Crystal  Case  Theory  Remark  Result
wurtzite AlN co-doped with B (4.17% of cation sites) and La (4.17% of cation sites)  zero stress, single Al$_{44}$B$_2$La$_2$N$_{48}$ SQS, monodomain state  r2SCAN+rVV10  not checked against measurements  piezoelectric constant e33 1.57 C/m²; piezoelectric constant e31 -0.55 C/m²; piezoelectric constant e15 -0.39 C/m²; piezoelectric constant e31,f of a clamped film -1.03 C/m²
wurtzite AlN containing 8.33 at.% indium relative to total cations  (0001) film, biaxial strain ε = 0%, one Al$_{44}$In$_4$N$_{48}$ quasirandom cell, no domain walls  DFT (PBEsol)  not checked against measurements  piezoelectric constant e33 1.49 C/m²; piezoelectric constant e31 -0.63 C/m²; piezoelectric constant e15 -0.36 C/m²; piezoelectric constant e31,f of a clamped film -1.08 C/m²
Mg-doped wurtzite Al$_{0.67}$Sc$_{0.33}$N with 6.25% cation substitution and compensating N vacancies on 2.08% of N sites  zero stress, single Al$_{29}$Sc$_{16}$Mg$_3$N$_{47}$ SQS, monodomain state  DFT (PBEsol)  not checked against measurements  piezoelectric constant e33 2.86 C/m²; piezoelectric constant e31 -0.70 C/m²; piezoelectric constant e15 -0.26 C/m²; piezoelectric constant e31,f of a clamped film -2.93 C/m²
wurtzite Al0.75Sc0.25N with Ga on 16.7% of the cation sites  (0001) film at +2% biaxial strain, one quasi-random Al28Sc12Ga8N48 cell, single domain  r2SCAN+rVV10  not checked against measurements  piezoelectric constant e33 2.60 C/m²; piezoelectric constant e31 -0.59 C/m²; piezoelectric constant e15 -0.15 C/m²; piezoelectric constant e31,f of a clamped film -2.06 C/m²
wurtzite AlN with Mg on 8.33% of the cation sites and Hf on 8.33% of the cation sites  (0001) film at +1% biaxial strain, one quasi-random Al40Mg4Hf4N48 cell, single domain  r2SCAN+rVV10  not checked against measurements  piezoelectric constant e33 2.16 C/m²; piezoelectric constant e31 -0.62 C/m²; piezoelectric constant e15 -0.24 C/m²; piezoelectric constant e31,f of a clamped film -1.52 C/m²
wurtzite AlN co-doped with Ca (16.7% of cation sites) and Ti (16.7% of cation sites)  zero stress, single Al$_{32}$Ca$_8$Ti$_8$N$_{48}$ SQS, monodomain state  HSE06 hybrid DFT  not checked against measurements  piezoelectric constant e33 1.30 C/m²; piezoelectric constant e31 -0.63 C/m²; piezoelectric constant e15 -0.27 C/m²; piezoelectric constant e31,f of a clamped film -1.23 C/m²
Hf$_{0.5}$Zr$_{0.5}$O$_2$ in the polar orthorhombic Pca2_1 structure doped with Si at 6.25% of cation sites and containing uncompensated O vacancies at 3.12% of O sites  0 GPa, Hf$_{15}$Zr$_{15}$Si$_2$O$_{62}$ quasirandom supercell, single configuration, single domain, 1-axis on the long axis, 3-axis on the polarization vector as defined from cubic fluorite  HSE06 hybrid DFT  not checked against measurements; the polar phase is strongly distorted; functionals disagree widely  piezoelectric constant e33 -2.04 C/m²
wurtzite Al$_{0.75}$Sc$_{0.25}$N co-doped with Zn (2.08% of cation sites) and Hf (2.08% of cation sites)  zero stress, single Al$_{34}$Sc$_{12}$HfZnN$_{48}$ SQS, monodomain state  r2SCAN+rVV10  not checked against measurements  piezoelectric constant e33 2.23 C/m²; piezoelectric constant e31 -0.70 C/m²; piezoelectric constant e15 -0.28 C/m²; piezoelectric constant e31,f of a clamped film -1.88 C/m²
o-ZrO$_2$ (Pca2₁, polar)  coherently strained (011) film, +1% biaxial, single ferroelectric domain, 1-axis long, 3-axis parallel to the fluorite-referenced polarization  r2SCAN meta-GGA  not checked against measurements  piezoelectric constant e33 -1.59 C/m²; piezoelectric constant e31 -2.55 C/m²; piezoelectric constant e32 -2.11 C/m²; piezoelectric constant e15 -0.44 C/m²; piezoelectric constant e24 0.69 C/m²
wurtzite AlN co-doped with Ga (16.7% of cation sites) and Y (16.7% of cation sites)  zero stress, single Al$_{32}$Ga$_8$Y$_8$N$_{48}$ SQS, monodomain state  DFT (PBEsol)  not checked against measurements  piezoelectric constant e33 1.76 C/m²; piezoelectric constant e31 -0.66 C/m²; piezoelectric constant e15 -0.40 C/m²; piezoelectric constant e31,f of a clamped film -1.40 C/m²
polar o-HfO$_2$ with 18.8% of the cations replaced by Sn  0 GPa, Hf$_{26}$Sn$_6$O$_{64}$ quasirandom supercell, single configuration, single domain, 1-axis on the long axis, 3-axis on the polarization vector as defined from cubic fluorite  HSE06 hybrid DFT  not checked against measurements  piezoelectric constant e33 -2.83 C/m²; piezoelectric constant e31 -4.91 C/m²; piezoelectric constant e32 -2.36 C/m²; piezoelectric constant e15 -0.85 C/m²; piezoelectric constant e24 0.19 C/m²
polar orthorhombic HfO$_2$ (space group 29) with cation-site Pb at 9.38% and compensating O vacancies on 4.69% of the O sublattice  0 GPa, Hf$_{29}$Pb$_3$O$_{61}$ quasirandom supercell, single configuration, single domain, 1-axis on the long axis, 3-axis on the polarization vector as defined from cubic fluorite  r2SCAN+rVV10  not checked against measurements  piezoelectric constant e33 -1.50 C/m²; piezoelectric constant e31 -1.98 C/m²; piezoelectric constant e32 -2.06 C/m²; piezoelectric constant e15 -0.33 C/m²; piezoelectric constant e24 0.49 C/m²
polar orthorhombic (Pca21) HfO2 with Ca on 3.12% of the cation sites and compensating vacancies on 1.56% of the O sites  (001) film at +3% biaxial strain, one quasi-random Hf31CaO63 cell, single domain, axis 1 the long one and 3 along the polarization as counted from fluorite  DFT (PBEsol)  not checked against measurements  piezoelectric constant e33 -2.52 C/m²; piezoelectric constant e31 -4.25 C/m²; piezoelectric constant e32 -2.41 C/m²; piezoelectric constant e15 -0.83 C/m²; piezoelectric constant e24 0.25 C/m²
polar orthorhombic Pca2_1 phase of HfO$_2$ with 12.5% of its cations replaced by Al clustered on neighbouring sites and 3.12% of its O sites vacant for charge compensation  no applied stress, Hf$_{28}$Al$_4$O$_{62}$ model cell, single-domain crystal, axis convention: 1 the longest axis, 3 parallel to P on the fluorite-referenced branch  DFT-LDA  not checked against measurements  piezoelectric constant e33 -1.61 C/m²; piezoelectric constant e31 -1.30 C/m²; piezoelectric constant e32 -1.16 C/m²; piezoelectric constant e15 -0.20 C/m²; piezoelectric constant e24 0.46 C/m²
wurtzite AlN co-doped with B (4.17% of cation sites) and Gd (4.17% of cation sites)  zero stress, single Al$_{44}$B$_2$Gd$_2$N$_{48}$ SQS, monodomain state  DFT-LDA  not checked against measurements  piezoelectric constant e33 1.65 C/m²; piezoelectric constant e31 -0.63 C/m²; piezoelectric constant e15 -0.39 C/m²; piezoelectric constant e31,f of a clamped film -1.19 C/m²
polar orthorhombic Hf$_{0.5}$Zr$_{0.5}$O$_2$ (space group 29) with cation-site Ba at 3.12% and compensating O vacancies on 1.56% of the O sublattice  Zr$_{16}$Hf$_{15}$BaO$_{63}$ SQS (one configuration), (111) film, in-plane strain +1% biaxial, single domain, long axis labelled 1, polarization axis labelled 3 with its sense taken from the fluorite parent  r2SCAN meta-GGA  not checked against measurements  piezoelectric constant e33 -1.33 C/m²; piezoelectric constant e31 -2.28 C/m²; piezoelectric constant e32 -1.84 C/m²; piezoelectric constant e15 -0.42 C/m²; piezoelectric constant e24 0.56 C/m²
wurtzite AlN co-doped with B (16.7% of cation sites) and Lu (16.7% of cation sites)  zero stress, single Al$_{32}$B$_8$Lu$_8$N$_{48}$ SQS, monodomain state  DFT-LDA  not checked against measurements  piezoelectric constant e33 2.21 C/m²; piezoelectric constant e31 -0.57 C/m²; piezoelectric constant e15 -0.26 C/m²; piezoelectric constant e31,f of a clamped film -1.53 C/m²
wurtzite Ga$_{0.75}$Sc$_{0.25}$N containing 50 at.% aluminum relative to total cations  zero stress, single Al$_{24}$Sc$_{12}$Ga$_{12}$N$_{48}$ SQS, monodomain state  r2SCAN meta-GGA  not checked against measurements  piezoelectric constant e33 1.92 C/m²; piezoelectric constant e31 -0.62 C/m²; piezoelectric constant e15 -0.26 C/m²; piezoelectric constant e31,f of a clamped film -1.52 C/m²
wurtzite GaN with La on 16.7% of the cation sites  (0001) film at -2% biaxial strain, one quasi-random Ga40La8N48 cell, single domain  DFT-LDA  not checked against measurements  piezoelectric constant e33 0.75 C/m²; piezoelectric constant e31 -0.72 C/m²; piezoelectric constant e15 -0.62 C/m²; piezoelectric constant e31,f of a clamped film -1.00 C/m²
wurtzite Al$_{0.75}$Sc$_{0.25}$N co-doped with Ca (8.33% of cation sites) and Ti (8.33% of cation sites)  zero stress, single Al$_{28}$Sc$_{12}$Ti$_4$Ca$_4$N$_{48}$ SQS, monodomain state  r2SCAN+rVV10  not checked against measurements  piezoelectric constant e33 2.38 C/m²; piezoelectric constant e31 -0.65 C/m²; piezoelectric constant e15 -0.26 C/m²; piezoelectric constant e31,f of a clamped film -2.14 C/m²
wurtzite GaN containing 16.7 at.% yttrium relative to total cations  (0001) film, biaxial strain ε = +2%, one Ga$_{40}$Y$_8$N$_{48}$ quasirandom cell, no domain walls  DFT-LDA  not checked against measurements  piezoelectric constant e33 1.84 C/m²; piezoelectric constant e31 -0.48 C/m²; piezoelectric constant e15 -0.24 C/m²; piezoelectric constant e31,f of a clamped film -1.25 C/m²
polar orthorhombic HfO$_2$ (space group 29) with cation-site Tb at 12.5% and compensating O vacancies on 3.12% of the O sublattice  0 GPa, Hf$_{28}$Tb$_4$O$_{62}$ quasirandom supercell, single configuration, single domain, 1-axis on the long axis, 3-axis on the polarization vector as defined from cubic fluorite  r2SCAN meta-GGA  not checked against measurements  piezoelectric constant e33 -0.74 C/m²; piezoelectric constant e31 -0.68 C/m²; piezoelectric constant e32 -1.08 C/m²; piezoelectric constant e15 0.07 C/m²; piezoelectric constant e24 0.63 C/m²
polar orthorhombic (Pca21) ZrO2 with Ni on 3.12% of the cation sites and compensating vacancies on 1.56% of the O sites  stress-free, one quasi-random Zr31NiO63 cell, single domain, axis 1 the long one and 3 along the polarization as counted from fluorite  r2SCAN+rVV10  not checked against measurements  piezoelectric constant e33 -1.47 C/m²; piezoelectric constant e31 -1.47 C/m²; piezoelectric constant e32 -1.76 C/m²; piezoelectric constant e15 -0.23 C/m²; piezoelectric constant e24 0.70 C/m²
polar orthorhombic (Pca21) ZrO2 with Lu on 12.5% of the cation sites and compensating vacancies on 3.12% of the O sites  stress-free, one quasi-random Zr28Lu4O62 cell, single domain, axis 1 the long one and 3 along the polarization as counted from fluorite  HSE06 hybrid DFT  not checked against measurements; the polar phase is strongly distorted; functionals disagree widely  piezoelectric constant e33 -0.24 C/m²